DFT results

Hartree-Fock predicts that PbBi2Te2Se2 [P2/m] (remark: doubtful: it includes the strain energy of another functional's geometry) has a PbBi2Te4–PbBi2Se4 mixing energy (R-3m endmembers as reference) of 26.76 meV atom⁻¹.